Computed values

OFR2 predicts that MnNi6Zn [#187] has a magnetic moment per atom of 0.78 μB/atom.
DFT-HSE06 predicts that DyNiAl2 [Cmcm] has a magnetic moment per atom of 1.31 μB/atom.
DFT (LDA) predicts that MnN [#139] ((100) in-plane biaxial strain of -1%) has a magnetic moment per atom of 0.00 μB/atom.
DFT-r2SCAN gives Hf2TiVO8 [Pmm2] (+1.6% uniaxial strain along [010], other dimensions held) a magnetic moment per atom of 0.08 μB/atom.
DFT-r2SCAN predicts that CrTiCl5 [Immm] has a magnetic moment per atom of 0.71 μB/atom.
DFT (LDA) gives VRhTe [#216] a magnetic moment per atom of 0.67 μB/atom.
DFT-PBEsol gives CoAu2SnIn [P3m1] (spins alternating (10-11) planes) a magnetic moment per atom of 0.00 μB/atom.
DFT-r2SCAN predicts that Pb3ZrTiRuO9 [Amm2] (+2.4% biaxial strain in the (100) plane, other dimensions held) has a magnetic moment per atom of 0.13 μB/atom.
DFT-PBEsol predicts that U2Ni3Al [#194] has a magnetic moment per atom of 0.34 μB/atom.
PBEsol+U predicts that MnPbSb2O8 [#65] has a magnetic moment per atom of 0.32 μB/atom.
r²SCAN+D3(BJ)-ATM gives MgVO3 [#148] (AFM stacking of FM (10-10) layers) a magnetic moment per atom of 0.00 μB/atom.
DFT-r2SCAN gives Fe7Cr6 [#166] ((0001) in-plane biaxial strain of +1%) a magnetic moment per atom of 1.69 μB/atom.
DFT-r2SCAN gives Mn2Co21B6 [#225] (under an applied pressure of 6 GPa) a magnetic moment per atom of 1.21 μB/atom.
DFT-r2SCAN predicts that MnCu4Hg5 [#123] has a magnetic moment per atom of 0.41 μB/atom.
r²SCANh predicts that HfCrRuAl [#216] ((111) in-plane biaxial strain of +1.6%) has a magnetic moment per atom of 0.75 μB/atom.
DFT-r2SCAN gives LuMn2Ge2 [#139] a magnetic moment per atom of 1.43 μB/atom.
MS0 gives delafossite CuMnO2 [#166] a magnetic moment per atom of 1.00 μB/atom.
WC predicts that TiOsFeAl [F-43m] has a magnetic moment per atom of 0.19 μB/atom.
DFT-r2SCAN predicts that MnPd4CuGa2 [P4/mmm] (at 6 GPa) has a magnetic moment per atom of 0.00 μB/atom.
HISS predicts that MnCo6 [#12] has a magnetic moment per atom of 2.05 μB/atom.
WC gives HfMnCoPt [Pmmm] (+1% biaxial strain in the (001) plane) a magnetic moment per atom of 0.95 μB/atom.
SCAN+rVV10 predicts that Fe4CoSn2 [#166] (under an applied pressure of 12 GPa) has a magnetic moment per atom of 1.60 μB/atom.
DFT-PBEsol predicts that bcc Fe ((110) in-plane biaxial strain of +1%) has a magnetic moment per atom of 2.11 μB/atom. Experiment gives unstrained Fe (Im-3m) a saturation moment per atom of 2.216 μB (extrapolated to 0 K).
DFT-PBEsol gives SrCoPdO6 [#149] a magnetic moment per atom of 0.33 μB/atom.
DFT-PBEsol gives VPd5Te [P4/mmm] (-0.75% uniaxial strain along [001]) a magnetic moment per atom of 0.00 μB/atom.
r²SCAN+rVV10 predicts that TaTi2 [#227] has a magnetic moment per atom of 0.69 μB/atom.
LC-ωPBE gives MnGa2S2Se2 [#1] a magnetic moment per atom of 0.71 μB/atom.
DFT-r2SCAN predicts that VAu6Cu [P4/mmm] has a magnetic moment per atom of 0.00 μB/atom.
TASK gives Cu2Sb-type MnAlGe [#129] a magnetic moment per atom of 1.00 μB/atom. When MnAlGe (P4/nmm) is measured, the saturation moment per atom is 0.567 μB (Cu2Sb type).
AM05 gives Fe3Pd8 [#12] a magnetic moment per atom of 1.07 μB/atom.
DFT (LDA) predicts that PuSn2 [#65] has a magnetic moment per atom of 0.00 μB/atom.
DFT-PBEsol gives Mn2Fe9Co [#187] (uniaxial [0001] strain of -3%) (remark: doubtful) a magnetic moment per atom of 0.00 μB/atom.